Computed values

tetragonal Al1 Pd8(411) surface (space group No. 139) by r²SCAN -> WF 4.89 eV